Simulation summary

r2SCAN predicts that rhombohedral Ho6SbO12 (R-3) (remark: 4f moments left out) has a largest atomic moment of 0.16 μB, a magnetisation of 0.05 T, a size of the spin polarisation at Fermi level of 100 % and a lead of parallel spins over the best other order of 14 meV per magnetic atom. r2SCAN gives the (21-31) surface of hexagonal AuPb (P63/mmc) a work function of 4.00 eV.